First-principles data

Formula & Space group & System & Method & Result \\
\hline
trigonal YAlBN$_{3}$ & P3m1 & - & PBEsol & hole conductivity effective mass (directional harmonic mean) 0.890 mₑ \\
In2Al2PAs3 & Cm & -1.6% uniaxial strain along [010] & PBEsol & unit-cell edge length a 13.70 Å; lattice parameter b 4.045 Å; unit cell dimension c 7.174 Å; ρ 4.571 g/cc; nearest-neighbor distance averaged over all atoms 2.462 Å; shortest P nearest-neighbour distance 2.402 Å \\